crystal & space group & system & method & remark & result & experimental value \\
\hline
LiPbBr3 & P21/m & - & GGA-PBEsol & - & transverse speed of sound in a polycrystal 0.926 km/s; elastic Debye temperature 97.49 K & - \\
wurtzite-kesterite Ag2ZnSiS4 & - & - & PBEsol+D3(BJ) & - & volume 19.6 Å³/atom & - \\
YClBr2 & C2/m & +2.25% (001) biaxial strain, out-of-plane dimension fixed & HSE06+D3 & - & mean distance to the nearest neighbour 2.729 Å; shortest distance from Y to its first shell of neighbours 2.651 Å; longest distance from Y to its first shell of neighbours 2.810 Å & - \\
chalcopyrite CuGaS2 & - & - & HSE & - & calculated band gap 2.18 eV & band gap = 2.44 eV (chalcopyrite) \\
Al2SeSCl2 & Pm & - & B3LYP & - & calculated band gap 5.17 eV & - \\
FePd2Al3 & P-3m1 & - & HSE & not the ground state & net moment 0.45 μB/atom & - \\
ZnCd2Al3Bi3Te3 & Cm & - & PET-MAD-S 1.6+D3(BJ) (machine-learned potential) & - & volume 32.0 Å³/atom & - \\
Ti2Si & P-62m & - & GGA-PBEsol & - & resistivity from phonons at 300 K (in the basal plane) 66.03 μΩ cm; resistivity from phonons at 300 K (along c) 12.85 μΩ cm; electron-phonon coupling constant λ 0.170; electrons' mean free path at 300 K 8.355 nm & - \\